Simulation summary

Co3 O6 Y1 (space group C2/m), 300 K | r2SCAN+U | median mean free path Λ of thermal energy carriers 37 nm | v$_{median}$ of heat-carrying phonons 3.9 km/s | median relaxation time τ of the heat carriers 9.8 ps
Co1 O7 Si2 Sr2 (space group P-42$_{1}$m), 300 K | r2SCAN+U | median mean free path Λ of thermal energy carriers 29 nm | v$_{median}$ of heat-carrying phonons 3.0 km/s | median relaxation time τ of the heat carriers 10 ps
K3 Mo1 O7 P1 (space group C2/m), 300 K | r²SCAN | median mean free path Λ of thermal energy carriers 5.5 nm | v$_{median}$ of heat-carrying phonons 2.3 km/s | median relaxation time τ of the heat carriers 2.3 ps
beta-WB (space group Cmcm), 300 K | r²SCAN | median mean free path Λ of thermal energy carriers 82 nm | v$_{median}$ of heat-carrying phonons 2.9 km/s | median relaxation time τ of the heat carriers 29 ps
Cu3TaTeS3 (space group R3m), at 300 K | r²SCAN | median mean free path Λ of thermal energy carriers 63 nm | v$_{median}$ of heat-carrying phonons 2.0 km/s | median relaxation time τ of the heat carriers 34 ps
Ca2 Mn3 O8 (space group C2/m), 600 K | r2SCAN+U | median mean free path Λ of thermal energy carriers 27 nm | v$_{median}$ of heat-carrying phonons 4.0 km/s | median relaxation time τ of the heat carriers 5.5 ps
inverse spinel CuFe$_{2}$O$_{4}$ (space group Imma), 600 K | r2SCAN+U | median mean free path Λ of thermal energy carriers 40 nm | v$_{median}$ of heat-carrying phonons 3.4 km/s | median relaxation time τ of the heat carriers 9.3 ps
Al1 In1 Se2 Te2 Zn1 (space group P1), 300 K | r2SCAN+rVV10 | median mean free path Λ of thermal energy carriers 90 nm | v$_{median}$ of heat-carrying phonons 1.9 km/s | median relaxation time τ of the heat carriers 43 ps
P14 Sr3 (space group P2$_{1}$/c), 300 K | r²SCAN | median mean free path Λ of thermal energy carriers 5.8 nm | v$_{median}$ of heat-carrying phonons 1.5 km/s | median relaxation time τ of the heat carriers 4.1 ps
As4 Be1 Mg1 Sn2 (space group I-4), 300 K | r2SCAN+rVV10 | median mean free path Λ of thermal energy carriers 220 nm | v$_{median}$ of heat-carrying phonons 2.2 km/s | median relaxation time τ of the heat carriers 80 ps
rock-salt SrPo, 600 K | r2SCAN+rVV10 | median mean free path Λ of thermal energy carriers 15 nm | v$_{median}$ of heat-carrying phonons 1.5 km/s | median relaxation time τ of the heat carriers 9.4 ps
Lu4 O12 Zr3 (space group P-1), 600 K | r²SCAN | median mean free path Λ of thermal energy carriers 23 nm | v$_{median}$ of heat-carrying phonons 2.9 km/s | median relaxation time τ of the heat carriers 6.4 ps
Li2 Nb2 S3 Se1 (space group P3m1), 300 K | r²SCAN | median mean free path Λ of thermal energy carriers 25 nm | v$_{median}$ of heat-carrying phonons 3.0 km/s | median relaxation time τ of the heat carriers 10 ps
Ba1 F5 Gd1 (space group C2/c), 300 K | r²SCAN | median mean free path Λ of thermal energy carriers 10 nm | v$_{median}$ of heat-carrying phonons 2.2 km/s | median relaxation time τ of the heat carriers 4.2 ps
Bi2 Sn2 Te5 (space group P-3m1), 300 K | r2SCAN+rVV10 | median mean free path Λ of thermal energy carriers 13 nm | v$_{median}$ of heat-carrying phonons 1.1 km/s | median relaxation time τ of the heat carriers 12 ps
alpha-V$_{2}$O$_{5}$, 600 K | r2SCAN+rVV10 | median mean free path Λ of thermal energy carriers 5.0 nm | v$_{median}$ of heat-carrying phonons 3.3 km/s | median relaxation time τ of the heat carriers 1.6 ps